formula & space group & method & lowest optical phonon at the zone centre (negative if imaginary) [cm⁻¹] \\
\hline
trigonal InAlPSb & No. 156 & r²SCAN & 52.67 \\
In2PAs & P3m1 & GGA-PBE & 34.83 \\
wurtzite CdTe & - & GGA-PBE & 28.40 \\
cubic perovskite KBiO$_3$ & No. 221 & MACE-MPA-0 (machine-learned potential) & 59.33 \\